First-principles data

Sr2Ag5Al3 [Ibam, orthorhombic] / DFT-r2SCAN / bare conduction-electron plasma energy Ep 3.40 eV / minimum principal-axis bare plasma energy ħω_p,min 2.78 eV / lowest-energy plasmon 9.23 eV / quasi-static Q_LSPR (−ε1/ε2) at 633 nm 0.73 / opaque-surface solar absorptance α_sol 31 % / light transmittance τv of a 10 nm layer 29 %
Cu2RhSe2S [C2/m, monoclinic] / DFT-r2SCAN / bare conduction-electron plasma energy Ep 2.01 eV / minimum principal-axis bare plasma energy ħω_p,min 1.06 eV / lowest-energy plasmon 19.57 eV / opaque-surface solar absorptance α_sol 53 % / light transmittance τv of a 10 nm layer 33 % / width of the photon-energy range with hyperbolic dispersion 0.00 eV
HfNb2Pd5Pt4 [I4/mmm, tetragonal] / DFT-r2SCAN / bare conduction-electron plasma energy Ep 4.11 eV / minimum principal-axis bare plasma energy ħω_p,min 3.28 eV / lowest-energy plasmon 21.94 eV / opaque-surface solar absorptance α_sol 45 % / light transmittance τv of a 10 nm layer 16 % / width of the photon-energy range with hyperbolic dispersion 0.00 eV
Nb6InGa [R-3, rhombohedral] / DFT-r2SCAN / bare conduction-electron plasma energy Ep 3.74 eV / lowest-energy plasmon 19.19 eV / quasi-static Q_LSPR (−ε1/ε2) at 633 nm 0.09 / opaque-surface solar absorptance α_sol 37 % / light transmittance τv of a 10 nm layer 19 % / width of the photon-energy range with hyperbolic dispersion 0.00 eV